formula  space group  theory  result
Cs2PtC2  P-3m1, trigonal  DFT-r2SCAN  Cs root mean square displacement (1D RMSD) at 298 K 0.175 angstrom; Pt root mean square displacement (1D RMSD) at 298 K 0.129 angstrom; C root mean square displacement (1D RMSD) at 298 K 0.134 angstrom
alpha-MnMoO4-type chromium(III) vanadate  C2/m, monoclinic  r²SCAN+U  Cr root mean square displacement (1D RMSD) at 298 K 0.061 angstrom; V root mean square displacement (1D RMSD) at 298 K 0.061 angstrom; O root mean square displacement (1D RMSD) at 298 K 0.092 angstrom
dirubidium disulfide  P-62m, hexagonal  r²SCAN+rVV10  Rb root mean square displacement (1D RMSD) at 298 K 0.160 angstrom; S root mean square displacement (1D RMSD) at 298 K 0.157 angstrom
CdSnSbAs  I2_12_12_1, orthorhombic  r²SCAN+rVV10  Cd root mean square displacement (1D RMSD) at 298 K 0.148 angstrom; Sn root mean square displacement (1D RMSD) at 298 K 0.117 angstrom; Sb root mean square displacement (1D RMSD) at 298 K 0.121 angstrom; As root mean square displacement (1D RMSD) at 298 K 0.120 angstrom
CoNiSi4  P4/mmm  DFT-r2SCAN  Co root mean square displacement (1D RMSD) at 298 K 0.059 angstrom; Ni root mean square displacement (1D RMSD) at 298 K 0.063 angstrom; Si root mean square displacement (1D RMSD) at 298 K 0.065 angstrom
huntite-type yttrium gallium borate  -  DFT-r2SCAN  Y root mean square displacement (1D RMSD) at 298 K 0.078 angstrom; Ga root mean square displacement (1D RMSD) at 298 K 0.063 angstrom; B root mean square displacement (1D RMSD) at 298 K 0.069 angstrom; O root mean square displacement (1D RMSD) at 298 K 0.083 angstrom
MgZnMn2O6  R3, rhombohedral  r²SCAN+U  Mg root mean square displacement (1D RMSD) at 298 K 0.070 angstrom; Zn root mean square displacement (1D RMSD) at 298 K 0.075 angstrom; Mn root mean square displacement (1D RMSD) at 298 K 0.054 angstrom; O root mean square displacement (1D RMSD) at 298 K 0.069 angstrom
fluorite-type niobium dihydride  -  DFT-r2SCAN  Nb root mean square displacement (1D RMSD) at 298 K 0.068 angstrom; H root mean square displacement (1D RMSD) at 298 K 0.129 angstrom
RbVF4·2H2O  C2/c, monoclinic  r²SCAN+U  Rb root mean square displacement (1D RMSD) at 298 K 0.172 angstrom; V root mean square displacement (1D RMSD) at 298 K 0.118 angstrom; O root mean square displacement (1D RMSD) at 298 K 0.149 angstrom; H root mean square displacement (1D RMSD) at 298 K 0.180 angstrom; F root mean square displacement (1D RMSD) at 298 K 0.157 angstrom
C8H10Mn3N8O10  P2_1/c, monoclinic  r²SCAN+rVV10  Mn root mean square displacement (1D RMSD) at 298 K 0.117 angstrom; C root mean square displacement (1D RMSD) at 298 K 0.106 angstrom; O root mean square displacement (1D RMSD) at 298 K 0.135 angstrom; N root mean square displacement (1D RMSD) at 298 K 0.125 angstrom; H root mean square displacement (1D RMSD) at 298 K 0.213 angstrom
CuFeCr4Se8  F-43m, cubic  DFT-r2SCAN  Cu root mean square displacement (1D RMSD) at 298 K 0.102 angstrom; Fe root mean square displacement (1D RMSD) at 298 K 0.086 angstrom; Cr root mean square displacement (1D RMSD) at 298 K 0.082 angstrom; Se root mean square displacement (1D RMSD) at 298 K 0.084 angstrom
MgFeCrO4  Imma, orthorhombic  r²SCAN+U  Mg root mean square displacement (1D RMSD) at 298 K 0.070 angstrom; Fe root mean square displacement (1D RMSD) at 298 K 0.066 angstrom; Cr root mean square displacement (1D RMSD) at 298 K 0.058 angstrom; O root mean square displacement (1D RMSD) at 298 K 0.069 angstrom
YbAuSb  P6_3mc, hexagonal  DFT-r2SCAN  Yb root mean square displacement (1D RMSD) at 298 K 0.121 angstrom; Au root mean square displacement (1D RMSD) at 298 K 0.156 angstrom; Sb root mean square displacement (1D RMSD) at 298 K 0.102 angstrom
YCu3(OH)6Cl3  P-3m1, trigonal  DFT-r2SCAN  Y root mean square displacement (1D RMSD) at 298 K 0.097 angstrom; Cu root mean square displacement (1D RMSD) at 298 K 0.102 angstrom; O root mean square displacement (1D RMSD) at 298 K 0.095 angstrom; H root mean square displacement (1D RMSD) at 298 K 0.163 angstrom; Cl root mean square displacement (1D RMSD) at 298 K 0.140 angstrom
Ca4GeN4  P2_1/c, monoclinic  DFT-r2SCAN  Ca root mean square displacement (1D RMSD) at 298 K 0.083 angstrom; Ge root mean square displacement (1D RMSD) at 298 K 0.064 angstrom; N root mean square displacement (1D RMSD) at 298 K 0.084 angstrom
ZrNi2Si2  I4/mmm  DFT-r2SCAN  Zr root mean square displacement (1D RMSD) at 298 K 0.067 angstrom; Ni root mean square displacement (1D RMSD) at 298 K 0.070 angstrom; Si root mean square displacement (1D RMSD) at 298 K 0.067 angstrom
ThRhGa  P-62m, hexagonal  DFT-r2SCAN  Th root mean square displacement (1D RMSD) at 298 K 0.078 angstrom; Rh root mean square displacement (1D RMSD) at 298 K 0.090 angstrom; Ga root mean square displacement (1D RMSD) at 298 K 0.085 angstrom
Y2SiO5  Pnma  DFT-r2SCAN  Y root mean square displacement (1D RMSD) at 298 K 0.064 angstrom; Si root mean square displacement (1D RMSD) at 298 K 0.079 angstrom; O root mean square displacement (1D RMSD) at 298 K 0.076 angstrom
Sr2CuO2Br2  I4/mmm, tetragonal  r²SCAN+rVV10  Sr root mean square displacement (1D RMSD) at 298 K 0.089 angstrom; Cu root mean square displacement (1D RMSD) at 298 K 0.079 angstrom; O root mean square displacement (1D RMSD) at 298 K 0.091 angstrom; Br root mean square displacement (1D RMSD) at 298 K 0.103 angstrom
BaMn(BO3)2  R-3, rhombohedral  r²SCAN+U  Ba root mean square displacement (1D RMSD) at 298 K 0.089 angstrom; Mn root mean square displacement (1D RMSD) at 298 K 0.064 angstrom; B root mean square displacement (1D RMSD) at 298 K 0.073 angstrom; O root mean square displacement (1D RMSD) at 298 K 0.089 angstrom
K2MnV2O7  P-42_1m, tetragonal  r²SCAN+U  K root mean square displacement (1D RMSD) at 298 K 0.156 angstrom; Mn root mean square displacement (1D RMSD) at 298 K 0.120 angstrom; V root mean square displacement (1D RMSD) at 298 K 0.106 angstrom; O root mean square displacement (1D RMSD) at 298 K 0.146 angstrom
CsNaTiO3  Cmcm  DFT-r2SCAN  Cs root mean square displacement (1D RMSD) at 298 K 0.114 angstrom; Na root mean square displacement (1D RMSD) at 298 K 0.112 angstrom; Ti root mean square displacement (1D RMSD) at 298 K 0.080 angstrom; O root mean square displacement (1D RMSD) at 298 K 0.103 angstrom
MnP-type iron monoarsenide  -  DFT-r2SCAN  Fe root mean square displacement (1D RMSD) at 298 K 0.067 angstrom; As root mean square displacement (1D RMSD) at 298 K 0.064 angstrom
FeSi64  P-43m, cubic  DFT-r2SCAN  Fe root mean square displacement (1D RMSD) at 298 K 0.088 angstrom; Si root mean square displacement (1D RMSD) at 298 K 0.076 angstrom
LaPdGe2  Cmcm, orthorhombic  DFT-r2SCAN  La root mean square displacement (1D RMSD) at 298 K 0.084 angstrom; Pd root mean square displacement (1D RMSD) at 298 K 0.090 angstrom; Ge root mean square displacement (1D RMSD) at 298 K 0.094 angstrom
β-gallium monoselenide  P6_3/mmc, hexagonal  r²SCAN+rVV10  Ga root mean square displacement (1D RMSD) at 298 K 0.107 angstrom; Se root mean square displacement (1D RMSD) at 298 K 0.103 angstrom
langasite-type calcium niobium gallium silicate  -  DFT-r2SCAN  Ca root mean square displacement (1D RMSD) at 298 K 0.124 angstrom; Ga root mean square displacement (1D RMSD) at 298 K 0.080 angstrom; Nb root mean square displacement (1D RMSD) at 298 K 0.074 angstrom; Si root mean square displacement (1D RMSD) at 298 K 0.080 angstrom; O root mean square displacement (1D RMSD) at 298 K 0.105 angstrom
Hf6O  R-3, rhombohedral  DFT-r2SCAN  Hf root mean square displacement (1D RMSD) at 298 K 0.064 angstrom; O root mean square displacement (1D RMSD) at 298 K 0.070 angstrom
Cs5CdNi4F15  P63/mmc  r²SCAN+U  Cs root mean square displacement (1D RMSD) at 298 K 0.125 angstrom; Cd root mean square displacement (1D RMSD) at 298 K 0.086 angstrom; Ni root mean square displacement (1D RMSD) at 298 K 0.092 angstrom; F root mean square displacement (1D RMSD) at 298 K 0.119 angstrom
CaCu4P2  P42/mnm  DFT-r2SCAN  Ca root mean square displacement (1D RMSD) at 298 K 0.078 angstrom; Cu root mean square displacement (1D RMSD) at 298 K 0.091 angstrom; P root mean square displacement (1D RMSD) at 298 K 0.076 angstrom
scandium orthoaluminate  P2_1/m, monoclinic  DFT-r2SCAN  Sc root mean square displacement (1D RMSD) at 298 K 0.062 angstrom; Al root mean square displacement (1D RMSD) at 298 K 0.061 angstrom; O root mean square displacement (1D RMSD) at 298 K 0.072 angstrom
YSnF7  P21/c  DFT-r2SCAN  Y root mean square displacement (1D RMSD) at 298 K 0.074 angstrom; Sn root mean square displacement (1D RMSD) at 298 K 0.072 angstrom; F root mean square displacement (1D RMSD) at 298 K 0.120 angstrom